crystal; space group; functional; remark; energy relative to the composition-weighted average of Mg2ZrTiO6 and Mg2HfTiO6 in their R3 forms [meV per atom]
rhombohedral Mg4HfZrTi2O12; R3; DFT-HSE06; doubtful: it includes the strain energy of another functional's geometry; 0.540